First-principles data

[rev-vdW-DF2//r2SCAN+rVV10] (2×1)-O/Mo(110) with 1/2 ML of O at 3-fold sites, reaction MoO2Cl2 → MoO2Cl* + Cl*, 1.12 nm² cell (remark: r2SCAN+rVV10 missed its lab check on barriers; a bond of the adsorbed molecule is much longer than in the gas; a lower path may exist; its electronic state is in doubt; other bonds change too; the path was followed in a higher electronic state): activation barrier (from the adsorbed state) = 0.43 eV
[r2SCAN+rVV10] clean (100)-oriented TiN surface, reaction [C4H9S]* + InMe3 → Me* + [C4H9S]InMe2 (InMe3 = trimethylindium) at a full inhibitor layer of butanethiol (bound by BuSH → C4H9S* + ½ H2; 5.6 per nm²), 1.78 nm² cell (remark: not checked against measurements; from a constrained structure, not a true saddle; the constraint may raise the top; the reference layer relaxed to a lower form): transition-state energy (relative to the separated reactants) = 1.57 eV
[transition-state theory on r2SCAN+rVV10] uncovered cubic TaN(100) in a distorted form, reaction MoO2(acac)2 → C10H13MoO6* + H* (by C-H scission, on the surface's metal atoms; MoO2(acac)2 = bis(acetylacetonato)dioxomolybdenum), 1.54 nm² cell, gas at 10 Pa (remark: this method missed its lab check on sticking probabilities; a structure isn't fully relaxed; crowded by its periodic images; its electronic state is in doubt; other bonds change too; the adsorbed molecule has a nearly broken bond; the ideal slab's distortion is peculiar to this cell): Arrhenius activation energy of the reaction from the adsorbed state (250 °C) = 0.43 eV, log10 of the prefactor of the reaction from the adsorbed state in s⁻¹ (250 °C) = 11.9, log10 of the rate constant of the reaction from the adsorbed state in s⁻¹ (250 °C) = 7.8
[r2SCAN+rVV10] a-HfO2 slab with 6.7 surface OH per nm², reaction O-H* + Hf(NO3)4 → O-Hf(NO3)3* + HNO3 at a full inhibitor layer of acetic acid (bound by AcOH + OH* → C2H3O2* + H2O; 6.7 per nm²), less one molecule per cell,, 1.19 nm² cell (remark: not checked against measurements; a surface atom is drawn up, over an unknown barrier; one patch of a glass that a learned potential made): reaction energy (from the separated reactants to the adsorbed products) = -0.71 eV, reaction energy (from the separated reactants to the separated products) = -0.22 eV
[r2SCAN+rVV10] clean (110) surface of tungsten, tetrakis(dimethylamido)hafnium adsorbed on a full inhibitor layer of 1-octanethiol (bound by OctSH → C8H17S* + ½ H2; 6.1 per nm²), less one molecule per cell,, 1.48 nm² cell: shortest distance from the molecule's Hf to an inhibitor's H = 3.36 Å, height of the precursor's Hf above the undisturbed layer's top heavy atom = 3.5 Å, net Bader charge of the adsorbed molecule = 0.01 e
[optB88-vdW//r2SCAN+rVV10] amorphous Al2O3 with 7.2 OH per nm², reaction O-H* + ZnEt2 → O-ZnEt* + C2H6 (ZnEt2 = diethylzinc) at a full inhibitor layer of aniline (bound by aniline + OH* → C6H6N* + H2O; 4.5 per nm²), less one molecule per cell,, 1.11 nm² cell (remark: not checked against measurements; crowded by its periodic images; one patch of a glass that a learned potential made; the slab has a lower form): activation barrier (from the adsorbed state) = 0.98 eV
[transition-state theory on rev-vdW-DF2//r2SCAN+rVV10] clean (110) surface of copper, MoO2Cl2 adsorbed on a full inhibitor layer of (dimethylamino)trimethylsilane (bound by SiMe3(NMe2) → SiC5H14N* + ½ H2; 1.9 per nm²), less one molecule per cell,, 1.08 nm² cell, gas at 10 Pa (remark: not checked against measurements; with estimated vibrations): log10 of the equilibrium fractional coverage by the intact molecule, ignoring reactions (400 °C) = -0.1
[optB88-vdW//r2SCAN+rVV10] clean (0001) surface of ruthenium, bis(acetylacetonato)dicarbonylruthenium adsorbed on a full inhibitor layer of bis(dimethylamino)dimethylsilane (bound by SiMe2(NMe2)2 → SiC6H17N2* + ½ H2; 1.9 per nm²), less one molecule per cell,, 1.57 nm² cell (remark: not checked against measurements): molecular adsorption energy (negative if bound) = -2.31 eV
[optB88-vdW//r2SCAN+rVV10] a-SiO2 slab with 4.1 surface OH per nm², H2 adsorbed on a full inhibitor layer of CF3COOH (bound by CF3COOH + OH* → C2O2F3* + H2O; 3.4 per nm²), 1.45 nm² cell (remark: r2SCAN+rVV10 missed its lab check on layers' densities and losses; one patch of a glass that a learned potential made; the slab has a lower form): molecular adsorption energy (negative if bound) = -0.17 eV
[transition-state theory on optB88-vdW//r2SCAN+rVV10] model native oxide of Mo: a-MoO3, 4.1 OH nm⁻², reaction C2H5O* + H2 → EtOH + H* at a full inhibitor layer of ethanol (bound by EtOH + OH* → C2H5O* + H2O; 3.4 per nm²), 1.46 nm² cell, gas at 10 Pa (remark: r2SCAN+rVV10 missed its lab check on layers' densities and losses; one patch of a glass that a learned potential made; the loss may only thin the layer): log10 of the net rate per site in s⁻¹, ignoring competing reactions (150 °C) = -16.1, log10 of the net rate per site in s⁻¹, ignoring competing reactions (250 °C) = -12.4, log10 of the net rate per site in s⁻¹, ignoring competing reactions (350 °C) = -10.1, log10 of the net rate per site in s⁻¹, ignoring competing reactions (450 °C) = -8.4
[optB88-vdW//r2SCAN+rVV10] β-Si3N4(0001) with 6.0 Si-H and 6.0 NH per nm², reaction Ru(tmm)(CO)3 → Ru(tmm)(CO)2* + CO (Ru(tmm)(CO)3 = tricarbonyl(trimethylenemethane)ruthenium), 1.50 nm² cell (remark: r2SCAN+rVV10 missed its lab check on barriers; from a constrained structure, not a true saddle): activation barrier (from the adsorbed state) = 1.55 eV, transition-state energy (relative to the separated reactants) = 0.90 eV